Calculated properties

DFT (r2SCAN) predicts that RuY2Si [Amm2, No. 38] has a resistivity ρ at 300 K of 49.6 micro-ohm cm.

DFT (r2SCAN) predicts that ScPd2Ga2 [P-3m1] has a resistivity ρ at 300 K of 13.8 micro-ohm cm.

DFT (r2SCAN) predicts that CuRu4Ti3 [Pmmm, No. 47] (in the unit cell of Ti3Ru4Al) has a resistivity ρ at 300 K of 28.8 micro-ohm cm.

DFT (PBEsol) predicts that CdAgCa2 [P4/mmm, No. 123] has a resistivity ρ at 300 K of 12.6 micro-ohm cm.

DFT (r2SCAN) gives Al3ZnY3Si2 [P-62m, No. 189] a resistivity ρ at 300 K of 46.0 micro-ohm cm.

DFT (r2SCAN) predicts that NiAuSn4 [P4/mmm] has a resistivity ρ at 300 K of 14.2 micro-ohm cm.

DFT (PBEsol) gives InSc3O [Pm-3m, No. 221] a resistivity ρ at 300 K of 26.0 micro-ohm cm.

DFT (r2SCAN) predicts that MgAu6In [P-6m2] has a resistivity ρ at 300 K of 10.9 micro-ohm cm.

DFT (r2SCAN) gives VWTa2 [P4/mmm, No. 123] a resistivity ρ at 300 K of 13.8 micro-ohm cm.

DFT (r2SCAN) predicts that NbTi2Ge2Si4 [C222, No. 21] has a resistivity ρ at 300 K of 15.1 micro-ohm cm.

DFT (PBEsol) gives AgAl7 [Cmmm] a resistivity ρ at 300 K of 6.1 micro-ohm cm.

DFT (r2SCAN) gives AuPt3 [Cmmm, No. 65] a resistivity ρ at 300 K of 9.9 micro-ohm cm.

DFT (PBEsol) gives ordered Ba0.5Ca0.5 [Pmmn, No. 59] (remark: doubtful) a resistivity ρ at 300 K of 86.6 micro-ohm cm.

DFT (r2SCAN) gives Cu2MgBa [R-3m, No. 166] a resistivity ρ at 300 K of 22.4 micro-ohm cm.

DFT (r2SCAN) predicts that CdZnHfSc [P4mm, No. 99] (in the unit cell of ScHfZnIn) has a resistivity ρ at 300 K of 30.7 micro-ohm cm.

DFT (r2SCAN) predicts that Ti2NbAl3 [Cmmm] has a resistivity ρ at 300 K of 20.0 micro-ohm cm.

DFT (r2SCAN) gives ZnZr4Hf [P4/mmm, No. 123] a resistivity ρ at 300 K of 77.0 micro-ohm cm.

DFT (r2SCAN) gives Al8Ta3Y [R3m, No. 160] (in the unit cell of YZr3Al8) a resistivity ρ at 300 K of 105.7 micro-ohm cm.

DFT (PBEsol) gives SnIn2Ni3 [P6/mmm, No. 191] a resistivity ρ at 300 K of 9.2 micro-ohm cm.

DFT (PBEsol) predicts that TiZr2Al [P4/mmm, No. 123] has a resistivity ρ at 300 K of 51.5 micro-ohm cm.

DFT (PBEsol) predicts that Sc2GeO [P63/mmc] has a resistivity ρ at 300 K of 35.0 micro-ohm cm.

DFT (PBEsol) predicts that AlZn3Ni3 [R-3m, No. 166] has a resistivity ρ at 300 K of 14.8 micro-ohm cm.

DFT (PBEsol) gives GaWHf [Imma, No. 74] a resistivity ρ at 300 K of 28.5 micro-ohm cm.

DFT (PBEsol) predicts that NbZr2HfN4 [P3m1, No. 156] has a resistivity ρ at 300 K of 30.9 micro-ohm cm.

DFT (r2SCAN) predicts that ZnCaSi [P4/nmm, No. 129] has a resistivity ρ at 300 K of 43.0 micro-ohm cm.

DFT (PBEsol) gives Pd5Mo [P-62m, No. 189] a resistivity ρ at 300 K of 45.6 micro-ohm cm.

DFT (PBEsol) gives NbTi2HfN4 [P3m1, No. 156] a resistivity ρ at 300 K of 39.5 micro-ohm cm.

DFT (PBEsol) predicts that SrPdAg4 [F-43m] has a resistivity ρ at 300 K of 16.3 micro-ohm cm.

DFT (PBEsol) gives face-centered cubic Ag a resistivity ρ at 300 K of 1.6 micro-ohm cm. In experiments on Ag (Fm-3m), the resistivity is 1.6 μΩ cm (bulk).

DFT (r2SCAN) predicts that Ag2Nb3 [I4/mmm, No. 139] has a resistivity ρ at 300 K of 26.1 micro-ohm cm.

DFT (r2SCAN) predicts that Ti2Hf2C3 [I4/mmm, No. 139] has a resistivity ρ at 300 K of 50.5 micro-ohm cm.

DFT (PBEsol) predicts that Rh6BaSi4 [P-6m2, No. 187] has a resistivity ρ at 300 K of 29.5 micro-ohm cm.